Calculated properties

Task: estimate the PBEsol result for TiHf2N3 (space group P-3m1, trigonal).
Answer: mass density 11.51 g cm⁻³, average nearest-neighbor distance 2.193 Å, lattice parameter a 3.130 Å, lattice constant c 7.599 Å and average nearest-neighbor distance at the 6-coordinate Ti site 2.164 Å

Q: What does PBEsol give for alpha-Al (-1% [001] uniaxial strain)?
A: The mass density is 2.786 g cm⁻³, the average nearest-neighbor distance is 2.827 Å, the shortest Al–X distance (X in the first shell) is 2.827 Å, the distance from Al to its farthest first-shell neighbor is 2.845 Å and the average transverse strain is 0.241 %.
In the lab, unstrained Al (cubic, Fm-3m) shows a density of 2.7 g/cm³ (293 K).

Task: estimate the PBEsol result for Al2SbP (space group P-4m2, tetragonal).
Answer: mass density 3.494 g cm⁻³, average nearest-neighbor distance 2.473 Å, avg. distance from Sb to its 4 NNs 2.617 Å and avg. distance from P to its 4 NNs 2.425 Å

Q: What does PBEsol give for Si3C5 (space group P-43m, cubic)?
A: The mass density is 3.280 g cm⁻³, the average nearest-neighbor distance is 1.734 Å, the lattice parameter a is 4.181 Å, the avg. distance from Si to its 4 NNs is 1.869 Å and the avg. distance from C to its 4 NNs is 1.782 Å.

Task: estimate the PBEsol result for zinc-blende BN (ε_biax = +1% in the (001) plane).
Answer: mass density 3.458 g cm⁻³, average nearest-neighbor distance 1.570 Å, shortest N–X distance (X in the first shell) 1.570 Å, distance from N to its farthest first-shell neighbor 1.570 Å and strain perpendicular to the (001) plane -0.462 %
Measurements on unstrained BN (cubic, F-43m) find a density of 3.49 g/cm³ (polycrystal, compact pressed at 2440 C, no residual graphitic BN, water immersion).

Q: What does PBEsol give for Re2Nb (space group P-3m1, trigonal)?
A: The mass density is 16.68 g cm⁻³, the average nearest-neighbor distance is 2.709 Å, the lattice parameter a is 4.424 Å, the lattice constant c is 2.733 Å and the average nearest-neighbor distance at the 8-coordinate Re site is 2.716 Å.

Q: What does PBEsol give for Ni3CdN (space group Pm-3m) (+1% biaxial strain in the (001) plane)?
A: The mass density is 9.073 g cm⁻³, the average nearest-neighbor distance is 2.057 Å, the shortest N–X distance (X in the first shell) is 1.882 Å, the distance from N to its farthest first-shell neighbor is 1.917 Å and the strain perpendicular to the (001) plane is -0.857 %.

Task: estimate the PBEsol result for CuIr (space group P4/mmm, tetragonal).
Answer: mass density 16.50 g cm⁻³, average nearest-neighbor distance 2.618 Å, lattice parameter a 2.657 Å, lattice constant c 3.647 Å and average nearest-neighbor distance at the 12-coordinate Ir site 2.631 Å